Computed values

RaCl₂ [Fm-3m]
functional: r2SCAN+rVV10
conduction-band density-of-states effective mass: 0.38 m_e
effective density of states in the conduction band at 300 K: 5.8e+18 cm^-3
energy distance from the lowest conduction band to the next: 1.29 eV
effective mass of holes: 2.1 m_e
hole DOS effective mass: 12 m_e
VB effective density of states at 300 K: 1.1e+21 cm^-3

Y3ScO6 [Cmc21]
functional: DFT-r2SCAN
conduction-band density-of-states effective mass: 5.1 m_e
effective density of states in the conduction band at 300 K: 2.9e+20 cm^-3
energy distance from the lowest conduction band to the next: 0.52 eV
effective mass of holes: 2.6 m_e
hole DOS effective mass: 6.1 m_e
VB effective density of states at 300 K: 3.7e+20 cm^-3